First-principles data

r2SCAN predicts that Ta2CrPd9 in P4/mmm has a density of states within about 0.4 eV of the Fermi level of 0.387 states/eV per atom, a spin polarisation near the Fermi level of 40.19 % and a largest spin moment on one atom of 3.825 μB.

rVV10 predicts that a two-dimensional (2D) nanosheet of OsLi2Cl6 in R-3 (1-layer) has a net magnetic moment of 0.22 μB/atom.